{"formula": "W4Pt3", "sg": "I4mm", "xc": "PBE", "volumetric mass density [g/cm³]": 19.77, "mean nearest-neighbour distance [Å]": 2.744, "unit-cell parameter a [Å]": 2.747, "lattice parameter c [Å]": 29.41, "mean Pt-site bond distance (CN = 14) [Å]": 2.967}
{"formula": "FeNiSn2", "sg": "P6/mmm", "case": "at 3 GPa", "xc": "PBEsol", "unit-cell parameter a [Å]": 5.182, "lattice parameter c [Å]": 8.549, "volumetric mass density [g/cm³]": 8.819, "mean nearest-neighbour distance [Å]": 2.590, "smallest first-neighbour distance of tin [Å]": 2.589, "longest Sn–neighbour distance in the first coordination sphere [Å]": 2.628}
{"formula": "K2AgMnF6", "sg": "Fm-3m", "xc": "PBEsol", "average DOS within approximately ±0.2 eV of the Fermi level [states/eV per atom]": 0.219, "spin polarization P close to the Fermi level [%]": 100, "largest local magnetic moment (spin contribution) [μ_B]": 3.758}
{"formula": "ordered Cd0.5Zn0.5Se0.5Te0.5", "sg": "R3m", "case": "(0001) in-plane biaxial strain of -0.8%", "xc": "PET-MAD-S 1.6 (machine-learned potential)", "energy relative to the unstrained structure [meV atom⁻¹]": 1.048, "average in-plane normal stress (+ tensile, − compressive) [GPa]": -0.740}
{"formula": "Hf3Nb3Al2C4", "sg": "P3m1", "xc": "SevenNet-0 (machine-learned potential)", "volume per atom [Å³/atom]": 15}
{"formula": "zinc-blende gallium arsenide", "xc": "r2SCAN", "calculated energy gap [eV]": 1.0, "experimental value": "band gap 1.42 eV (300 K, bulk)"}
{"formula": "SnHfN2", "sg": "Ima2", "xc": "PBE", "hole conductivity effective mass (directional harmonic mean) [m₀]": 0.699}
{"formula": "Ca2HfRuO6", "sg": "P4/mmm", "case": "at the lattice parameters of Sr2HfRuO6", "xc": "PBE", "remark": "doubtful", "magnetic moment per atom [μB per atom]": 0.2}